Computed values

Formula, Symmetry, Case, Functional, Remark, Result
hexagonal LaFBr2, P63/mmc, "ε = +1.5% along [11-20], all other strain components zero", DSH, -, "theoretical direct gap E_g,dir 6.487 eV"
Al4Sb3As, R-3m, at 4.5 GPa, PET-MAD-S 1.6 (machine-learned potential), -, softest optical mode frequency at q = 0 (negative if unstable) 64.97 cm^-1
tetragonal Ru2W2CN, I-4m2, -, r²SCAN, -, cell volume per atom 11.9 Å³/atom
orthorhombic Sc2Pd2AgAu, Amm2, -, r²SCAN, without LO-TO splitting, highest Γ-point phonon frequency 241 cm^-1
tetragonal Ni3Zn, P4/mmm, -, r²SCAN, -, softest optical mode frequency at q = 0 (negative if unstable) 146.5 cm^-1
orthorhombic ordered Ag2ZnIn0.5Ga0.5, Cmmm, uniaxial strain ε = -0.75% along [001], PBEsol, -, DOS near E_F (about ±0.2 eV) 0.282 states/eV per atom
HgP2, Pna21, -, PET-OMAD-S (machine-learned potential), -, cell volume per atom 22.6 Å³/atom
triclinic ordered ScTa0.5Nb0.5O4, P-1, -, PBEsol, -, effective mass of electrons 0.68 m_e
Sc2O2Te, P-3m1, -, LDA, doubtful: it includes the strain energy of another functional's geometry, formation enthalpy -3.00 eV atom⁻¹
CsRbIBr, Imm2, -, PBEsol, -, static dielectric constant ε_0 5.7
orthorhombic ScPtZn, Cmcm, -, SevenNet-l3i5 (machine-learned potential), -, cell volume per atom 17.5 Å³/atom
tetragonal BaAl2GaSi, I4mm, -, HSE06, -, formation enthalpy -0.34 eV atom⁻¹
Ba4ZnCd3Sn4, Imm2, -, HISS, -, DOS near E_F (about ±0.4 eV) 0.200 states/eV per atom
hexagonal BaRh3B2, P6/mmm, (0001) plane strained biaxially by +1%, r²SCAN, -, DOS near E_F (about ±0.2 eV) 0.280 states/eV per atom; energy relative to the unstrained structure 3.318 meV/atom; mean biaxial stress (tension positive) 3.810 GPa
monoclinic Fr2Li3I2Br3, C2/m, -, DD-RSH-CAM, -, theoretical energy band gap 6.69 eV
HfZr2In9, Fmmm, -, r²SCAN+SOC, -, formation enthalpy -0.29 eV atom⁻¹